When Sr2CuO2F in No. 166 is calculated with r2SCAN meta-GGA, the ε_∞ is 3.39, the ionic permittivity is 6.07, the refractive index is 1.84, the optical anisotropy Δn is 0.153, the reflectance in the transparent region below the gap is 0.088 and the high-frequency polarizability α_∞ is 11.6 Å³ per formula unit.
When CaRu2O6 in No. 162 is calculated with HSE06 hybrid DFT, the ε_∞ is 6.75, the refractive index is 2.60, the optical anisotropy Δn is 0.992, the reflectance in the transparent region below the gap is 0.197 and the high-frequency polarizability α_∞ is 17.8 Å³ per formula unit.
When SrCoN3 in No. 12 is calculated with r2SCAN and HSE06, the ε_∞ is 5.79, the ionic permittivity is 4.45, the refractive index is 2.41, the optical anisotropy Δn is 1.320, the reflectance in the transparent region below the gap is 0.171 and the high-frequency polarizability α_∞ is 12.2 Å³ per formula unit.
We ran HSE06 hybrid DFT on SrBi2O4 in No. 12 and found that its ε_∞ is 4.43, its refractive index is 2.11, its optical anisotropy Δn is 0.208, its reflectance in the transparent region below the gap is 0.127 and its high-frequency polarizability α_∞ is 15.8 Å³ per formula unit.
We ran r2SCAN meta-GGA on Tm(HCO2)3 (thulium(III) formate) in No. 160 and found that its ε_∞ is 2.98, its ionic permittivity is 4.50, its refractive index is 1.73, its optical anisotropy Δn is 0.012, its reflectance in the transparent region below the gap is 0.071 and its high-frequency polarizability α_∞ is 11.2 Å³ per formula unit.
When CaMgP2Se6 in No. 146 is calculated with HSE06 hybrid DFT, the ε_∞ is 5.52, the refractive index is 2.35, the optical anisotropy Δn is 0.347, the reflectance in the transparent region below the gap is 0.162 and the high-frequency polarizability α_∞ is 36.5 Å³ per formula unit.
We ran HSE06 hybrid DFT on Ba3Te2S in No. 71 and found that its ε_∞ is 4.99, its refractive index is 2.23, its optical anisotropy Δn is 0.005, its reflectance in the transparent region below the gap is 0.146 and its high-frequency polarizability α_∞ is 32.3 Å³ per formula unit.
When SrV3(BO3)4 in P1 is calculated with HSE06 hybrid DFT, the ε_∞ is 4.70, the refractive index is 2.17, the optical anisotropy Δn is 0.338, the reflectance in the transparent region below the gap is 0.136 and the high-frequency polarizability α_∞ is 26.7 Å³ per formula unit.
We ran r2SCAN and r2SCAN+rVV10 on LaSeCl in Pnma and found that its ε_∞ is 6.34, its ionic permittivity is 11.1, its refractive index is 2.52, its optical anisotropy Δn is 0.079, its reflectance in the transparent region below the gap is 0.186 and its high-frequency polarizability α_∞ is 11.5 Å³ per formula unit.
When Mg3PtO2(BO3)2 in No. 12 is calculated with r2SCAN meta-GGA, the ε_∞ is 3.87, the ionic permittivity is 4.15, the refractive index is 1.97, the optical anisotropy Δn is 0.249, the reflectance in the transparent region below the gap is 0.106 and the high-frequency polarizability α_∞ is 16.0 Å³ per formula unit.
When BaTi3(BO3)4 in C2 is calculated with HSE06 hybrid DFT, the ε_∞ is 3.86, the refractive index is 1.96, the optical anisotropy Δn is 0.090, the reflectance in the transparent region below the gap is 0.106 and the high-frequency polarizability α_∞ is 25.3 Å³ per formula unit.
We ran r2SCAN meta-GGA on LiInP2O7 in P21 and found that its ε_∞ is 2.60, its ionic permittivity is 3.51, its refractive index is 1.61, its optical anisotropy Δn is 0.017, its reflectance in the transparent region below the gap is 0.055 and its high-frequency polarizability α_∞ is 11.5 Å³ per formula unit.
When CrHPO3·2H2O in P212121 is calculated with r2SCAN+U and HSE06, the ε_∞ is 2.51, the ionic permittivity is 2.24, the refractive index is 1.59, the optical anisotropy Δn is 0.007, the reflectance in the transparent region below the gap is 0.051 and the high-frequency polarizability α_∞ is 9.32 Å³ per formula unit.
When Ca4Ta6O19 in I23 is calculated with HSE06 hybrid DFT, the ε_∞ is 3.82, the refractive index is 1.95, the optical anisotropy Δn is 0.000, the reflectance in the transparent region below the gap is 0.104 and the high-frequency polarizability α_∞ is 45.9 Å³ per formula unit.
We ran HSE06 hybrid DFT on Sr5Zr3F22 in P21212 and found that its ε_∞ is 2.34, its refractive index is 1.53, its optical anisotropy Δn is 0.032, its reflectance in the transparent region below the gap is 0.044 and its high-frequency polarizability α_∞ is 29.9 Å³ per formula unit.
When BiScF6 in No. 148 is calculated with r2SCAN meta-GGA, the ε_∞ is 2.41, the ionic permittivity is 7.57, the refractive index is 1.55, the optical anisotropy Δn is 0.017, the reflectance in the transparent region below the gap is 0.047 and the high-frequency polarizability α_∞ is 10.8 Å³ per formula unit.
When CuPF6 (cuprous hexafluorophosphate) in No. 225 is calculated with HSE06 hybrid DFT, the ε_∞ is 1.91, the refractive index is 1.38, the optical anisotropy Δn is 0.000, the reflectance in the transparent region below the gap is 0.026 and the high-frequency polarizability α_∞ is 6.25 Å³ per formula unit.
When CrSnGeO6 in No. 102 is calculated with HSE06 hybrid DFT, the ε_∞ is 5.27, the refractive index is 2.30, the optical anisotropy Δn is 0.047, the reflectance in the transparent region below the gap is 0.155 and the high-frequency polarizability α_∞ is 12.9 Å³ per formula unit.
We ran r2SCAN and r2SCAN+rVV10 on BiAs3Se6 in No. 11 and found that its ε_∞ is 15.8, its ionic permittivity is 60.2, its refractive index is 3.98, its optical anisotropy Δn is 1.248, its reflectance in the transparent region below the gap is 0.358 and its high-frequency polarizability α_∞ is 51.0 Å³ per formula unit.
When α-trisilicon tetranitride is calculated with r2SCAN meta-GGA, the ε_∞ is 4.02, the ionic permittivity is 3.68, the refractive index is 2.00, the optical anisotropy Δn is 0.013, the reflectance in the transparent region below the gap is 0.112 and the high-frequency polarizability α_∞ is 8.75 Å³ per formula unit. When it is measured, the refractive index is 2.1 (α, single crystal). When Si3N4 (amorphous) is measured, the electronic permittivity is 4.2.
When C12H24Br2CaN6O7 in No. 5 is calculated with HSE06 hybrid DFT, the ε_∞ is 2.53, the refractive index is 1.59, the optical anisotropy Δn is 0.107, the reflectance in the transparent region below the gap is 0.052 and the high-frequency polarizability α_∞ is 41.5 Å³ per formula unit.
We ran HSE06 hybrid DFT on CaVSi2O7 in No. 5 and found that its ε_∞ is 3.59, its refractive index is 1.89, its optical anisotropy Δn is 0.067, its reflectance in the transparent region below the gap is 0.095 and its high-frequency polarizability α_∞ is 13.6 Å³ per formula unit.
We ran r2SCAN meta-GGA on L-Mg2NF and found that its ε_∞ is 3.43, its ionic permittivity is 6.76, its refractive index is 1.85, its optical anisotropy Δn is 0.056, its reflectance in the transparent region below the gap is 0.089 and its high-frequency polarizability α_∞ is 4.68 Å³ per formula unit.
When CaMnTi(PO4)3 in No. 9 is calculated with r2SCAN+U and HSE06, the ε_∞ is 3.19, the ionic permittivity is 7.67, the refractive index is 1.78, the optical anisotropy Δn is 0.035, the reflectance in the transparent region below the gap is 0.079 and the high-frequency polarizability α_∞ is 23.2 Å³ per formula unit.